the surface reaction CH₃C(O)₂CHC(CH)O(ads) + O(ads) → CH₃C(O)₂CHC(C)O(ads) + OH(ads) on Rh(100) was studied in RPBE//rev-vdW-DF2, where its activation energy relative to the separately adsorbed reactants equals 1.07 eV.